Calculated properties

Formula, Space group, System, Theory, Remark, Result
Mo2V2S5Se3, P1, "indium substitutional on molybdenum (In_Mo) (next to 3 S and 3 Se), 1 of 4 replaced", rVV10, doubtful, net spin moment of the cell 1.265 μB
Mg3Cd2Zn3S8, Pm, "indium substitutional on magnesium (In_Mg) (site 3 of 3), 1 of 6 replaced", LDA, "doubtful: the moment doesn't fit the electron count, so bands are partly filled on this k-mesh", net spin moment of the cell 0.555 μB; largest spin moment on one atom 0.168 μB
Rb3MnH5, I4/mcm, "neutral Mn vacancy, 36-atom cell", LDA, not the ground state, net spin moment of the cell 13 μB; largest spin moment on one atom 4.637 μB
In5Al3As4Sb4, R3m, "neutral arsenic vacancy defect (Vac_As) (site 1 of 4), cell size N_atoms = 48", PBEsol, doubtful, net spin moment of the cell 0.104 μB; largest spin moment on one atom 0.010 μB